{"formula": "monoclinic CuCo3TaAs4", "sg": "P2_1/m", "xc": "r2SCAN+rVV10", "remark": "the magnetic order is undecided", "net spin moment [Bohr magnetons per atom]": 0.00}
{"formula": "triclinic CoYSr2O5", "sg": "P-1", "xc": "r2SCAN+U", "net spin moment [Bohr magnetons per atom]": 0.00}
{"formula": "orthorhombic Ti4O", "sg": "Cmce", "xc": "r2SCAN", "net spin moment [Bohr magnetons per atom]": 0.00}
{"formula": "monoclinic In2Cu3O6", "sg": "C2/m", "xc": "HSE06", "net spin moment [Bohr magnetons per atom]": 0.00}
{"formula": "orthorhombic IrMnGe", "sg": "Pnma", "xc": "r2SCAN+rVV10", "net spin moment [Bohr magnetons per atom]": 1.33}
{"formula": "trigonal NbFeO2F4", "sg": "P3m1", "xc": "r2SCAN+U+rVV10", "net spin moment [Bohr magnetons per atom]": 0.00}
{"formula": "monoclinic AlCdCuS3", "sg": "Cm", "xc": "r2SCAN", "net spin moment [Bohr magnetons per atom]": 0.00}
{"formula": "monoclinic Al2Si2O7", "sg": "C2/m", "xc": "r2SCAN", "net spin moment [Bohr magnetons per atom]": 0.00}